First-principles data

| compound | system | functional | remark | E<sub>HOMO</sub> − E<sub>vac</sub> of the slab before reaction [eV] | LUMO level of the slab before the etch step (E<sub>vac</sub> = 0) [eV] | slab HOMO energy vs. vacuum after reaction, with any gas-phase product removed [eV] |
|---|---|---|---|---|---|---|
| Si(110), with one H on each top Si atom | etch step (*Si)(*SiH)2SiH + NF2(g) → (*Si)(*SiH)2Si• + NHF2(g) (NF2• taking H), 1.25 nm² cell | r²SCAN+rVV10 | its k-points omit Γ, so the gap may be too wide | -5.31 | -3.23 | -5.07 |